RuCl2(CO)3(g) + 4 Al(CH3)3(g) → RuAl2(s) + 2 Al(CH3)2Cl(g) + 3 CO(g) + 8 CH3(g) by rev-vdW-DF2 (remark: this method missed its lab check, putting depositions too far uphill) -> electronic contribution to the reaction energy 12.10 eV, free energy change of the reaction at 200 °C, 1 bar of each gas 6.20 eV, free energy change of the reaction at 300 °C, 1 bar of each gas 5.14 eV, free energy change of the reaction at 400 °C, 1 bar of each gas 4.10 eV
reaction Ni(acac)2(g) + 4 SiH2Cl2(g) → NiSi2(s) + 2 CH3C(O)CHCCH2(g) + 2 SiCl2(g) + H2(g) + 4 HCl(g) + 2 H2O(g), acac: acetylacetonate by r2SCAN+rVV10//rev-vdW-DF2 (remark: this method missed its lab check, putting depositions too far uphill) -> electronic contribution to the reaction energy 9.21 eV, free energy change of the reaction at 200 °C, 1 bar of each gas 4.48 eV, free energy change of the reaction at 300 °C, 1 bar of each gas 3.56 eV, free energy change of the reaction at 400 °C, 1 bar of each gas 2.64 eV
the reaction Rh(CH2CHCH2)3(g) + 9/2 N2H4(g) → Rh(s) + 9 HCN(g) + 12 H2(g) by rev-vdW-DF2 (remark: this method missed its lab check, putting depositions too far uphill) -> electronic contribution to the reaction energy 9.92 eV, free energy change of the reaction at 200 °C, 1 bar of each gas -3.38 eV, free energy change of the reaction at 300 °C, 1 bar of each gas -5.50 eV, free energy change of the reaction at 400 °C, 1 bar of each gas -7.66 eV
reaction CoH(PF3)4(g) + 1/2 Si2Cl6(g) + H2(g) → CoSi(s) + 4 PF3(g) + 3 HCl(g) by rev-vdW-DF2 (remark: this method missed its lab check, putting depositions too far uphill) -> electronic contribution to the reaction energy 3.07 eV, free energy change of the reaction at 200 °C, 1 bar of each gas -0.56 eV, free energy change of the reaction at 300 °C, 1 bar of each gas -1.25 eV, free energy change of the reaction at 400 °C, 1 bar of each gas -1.93 eV
the reaction Co(iPr-amd)2(g) + Al(CH3)3(g) → CoAl(s) + 2 CH3CN(g) + 13/2 C2H4(g) + 2 HCN(g) + 9/2 H2(g), iPr-amd: N,N'-diisopropylacetamidinate by r2SCAN+rVV10//rev-vdW-DF2 (remark: this method missed its lab check, putting depositions too far uphill) -> electronic contribution to the reaction energy 12.02 eV, free energy change of the reaction at 200 °C, 1 bar of each gas 1.31 eV, free energy change of the reaction at 300 °C, 1 bar of each gas -0.57 eV, free energy change of the reaction at 400 °C, 1 bar of each gas -2.45 eV
reaction RhH(PF3)4(g) + SiH4(g) → RhSi(s) + 4 PF3(g) + 5/2 H2(g) by RPBE//rev-vdW-DF2 (remark: this method missed its lab check, putting depositions too far uphill) -> electronic contribution to the reaction energy -0.04 eV, free energy change of the reaction at 200 °C, 1 bar of each gas -3.37 eV, free energy change of the reaction at 300 °C, 1 bar of each gas -3.99 eV, free energy change of the reaction at 400 °C, 1 bar of each gas -4.61 eV
reaction 2 MoOF4(g) + 3/2 SiH4(g) → Mo(s) + MoO2F2(g) + 3/2 SiF4(g) + 3 H2(g) by rev-vdW-DF2 (remark: this method missed its lab check, putting depositions too far uphill) -> electronic contribution to the reaction energy -5.65 eV, free energy change of the reaction at 200 °C, 1 bar of each gas -6.68 eV, free energy change of the reaction at 300 °C, 1 bar of each gas -6.88 eV, free energy change of the reaction at 400 °C, 1 bar of each gas -7.08 eV
the reaction Ir(MeCp)(chd)(g) + 3/16 chd(g) → Ir(s) + cyclo[C(CH2)CHCHCHCH](g) + C6H6(g) + 9/8 CH4(g), chd: 1,3-cyclohexadiene by r2SCAN+rVV10//rev-vdW-DF2 (remark: this method missed its lab check, putting depositions too far uphill) -> electronic contribution to the reaction energy -0.48 eV, free energy change of the reaction at 200 °C, 1 bar of each gas -2.07 eV, free energy change of the reaction at 300 °C, 1 bar of each gas -2.37 eV, free energy change of the reaction at 400 °C, 1 bar of each gas -2.67 eV
reaction 1/2 [Sc(N(CH3)2)3]2(g) + 3 AlH3(N(CH3)3)(g) → Al3Sc(s) + 3 N(CH3)3(g) + 3 HCN(g) + 6 H2(g) + 3 CH4(g) by RPBE//rev-vdW-DF2 (remark: this method missed its lab check, putting depositions too far uphill) -> electronic contribution to the reaction energy 2.01 eV, free energy change of the reaction at 200 °C, 1 bar of each gas -6.12 eV, free energy change of the reaction at 300 °C, 1 bar of each gas -7.61 eV, free energy change of the reaction at 400 °C, 1 bar of each gas -9.12 eV
reaction RhF6(g) + 7 AlI3(g) → RhAl(s) + 6 AlFI2(g) + 9/2 I2(g) by rev-vdW-DF2 (remark: this method missed its lab check, putting depositions too far uphill) -> electronic contribution to the reaction energy -8.57 eV, free energy change of the reaction at 200 °C, 1 bar of each gas -10.37 eV, free energy change of the reaction at 300 °C, 1 bar of each gas -10.73 eV, free energy change of the reaction at 400 °C, 1 bar of each gas -11.08 eV
reaction Ru(acac)2(CO)2(g) → Ru(s) + Hacac(g) + 3 CH2CO(g) + CO(g), Hacac: acetylacetone (enol), acac: acetylacetonate by r2SCAN+rVV10//rev-vdW-DF2 (remark: this method missed its lab check, putting depositions too far uphill) -> electronic contribution to the reaction energy 5.76 eV, free energy change of the reaction at 200 °C, 1 bar of each gas 2.13 eV, free energy change of the reaction at 300 °C, 1 bar of each gas 1.46 eV, free energy change of the reaction at 400 °C, 1 bar of each gas 0.80 eV
reaction 1.321 NbSi2(s) + NbBr5(g) → 0.4643 Nb5Si3(s) + 5/4 SiBr4(g) by RPBE//rev-vdW-DF2 (remark: this method missed its lab check, putting depositions too far uphill) -> electronic contribution to the reaction energy -0.28 eV, free energy change of the reaction at 200 °C, 1 bar of each gas -0.39 eV, free energy change of the reaction at 300 °C, 1 bar of each gas -0.41 eV, free energy change of the reaction at 400 °C, 1 bar of each gas -0.43 eV
reaction TaBr5(g) + 2 SiCl4(g) + 13/2 H2(g) → TaSi2(s) + 5 HBr(g) + 8 HCl(g) by RPBE//rev-vdW-DF2 (remark: this method missed its lab check, putting depositions too far uphill) -> electronic contribution to the reaction energy 7.86 eV, free energy change of the reaction at 200 °C, 1 bar of each gas 5.13 eV, free energy change of the reaction at 300 °C, 1 bar of each gas 4.57 eV, free energy change of the reaction at 400 °C, 1 bar of each gas 4.02 eV
net deposition reaction TiBr4 (g) + 4 SiH2Cl2 (g) -> TiSi2 (s) + 2 SiBr2 (g) + 8 HCl (g) by r2SCAN+rVV10//rev-vdW-DF2 (remark: this method missed its lab check, putting depositions too far uphill) -> electronic contribution to the reaction energy 9.90 eV, free energy change of the reaction at 200 °C, 1 bar of each gas 6.57 eV, free energy change of the reaction at 300 °C, 1 bar of each gas 5.92 eV, free energy change of the reaction at 400 °C, 1 bar of each gas 5.27 eV
reaction 3 Rh(Me-amd)(CO)2(g) + 8 SiH3Cl(g) → Rh3Si4(s) + 3 CH3NCCH2(g) + 4 SiCl2(g) + 3 HCN(g) + 6 CO(g) + 33/2 H2(g), Me-amd: N,N'-dimethylacetamidinate by r2SCAN+rVV10//rev-vdW-DF2 (remark: this method missed its lab check, putting depositions too far uphill) -> electronic contribution to the reaction energy 15.90 eV, free energy change of the reaction at 200 °C, 1 bar of each gas 0.18 eV, free energy change of the reaction at 300 °C, 1 bar of each gas -2.61 eV, free energy change of the reaction at 400 °C, 1 bar of each gas -5.42 eV
reaction Ni(PF3)4(g) + Al(CH3)3(g) + 3/2 H2(g) → NiAl(s) + 4 PF3(g) + 3 CH4(g) by r2SCAN+rVV10//rev-vdW-DF2 (remark: this method missed its lab check, putting depositions too far uphill) -> electronic contribution to the reaction energy -0.87 eV, free energy change of the reaction at 200 °C, 1 bar of each gas -3.12 eV, free energy change of the reaction at 300 °C, 1 bar of each gas -3.59 eV, free energy change of the reaction at 400 °C, 1 bar of each gas -4.03 eV